{"compound": "MgCd5HfO8", "space_group": "Immm, no. 71", "method": "r2SCAN+D3(BJ)", "orientationally averaged effective hole mass (harmonic average) [m0]": 0.840}
{"compound": "SrSnF6", "space_group": "R-3m, no. 166", "method": "DFT (LDA)", "remark": "doubtful", "orientationally averaged effective hole mass (harmonic average) [m0]": 2.500}
{"compound": "Sr2LaSbO6", "space_group": "C2/m, no. 12", "method": "DFT-PBEsol", "orientationally averaged effective hole mass (harmonic average) [m0]": 1.729, "GH [GPa]": 41.39, "polycrystalline Young's modulus (Hill) [GPa]": 112.2, "νH": 0.355, "aggregate compressional wave velocity VP [km s⁻¹]": 5.604}
{"compound": "Hg3GeS4", "space_group": "P1, no. 1", "method": "DFT (LDA)", "orientationally averaged effective hole mass (harmonic average) [m0]": 1.158}